| Crystal | Symmetry | Functional | εs |
|---|---|---|---|
| In2GaAlO6 | P-6m2 | PBE | 12 |